{"formula": "(110)-oriented zinc blende cadmium(II) selenide surface", "sg": "F-43m", "case": "6.6 Å thick film", "xc": "DFT-PBE", "average nearest-neighbor distance ⟨d_NN⟩ [Å]": 2.626, "separation of the film's two opposite outermost atomic planes [Å]": 4.690, "shortest interatomic distance [Å]": 2.607}
{"formula": "3R-MoS2", "sg": "R3m", "case": "sheet, 5 layers", "xc": "PBE+D3(BJ)", "average nearest-neighbor distance ⟨d_NN⟩ [Å]": 2.400, "vertical height h between the lowest and highest atoms [Å]": 27.18, "average interlayer distance d [Å]": 6.011}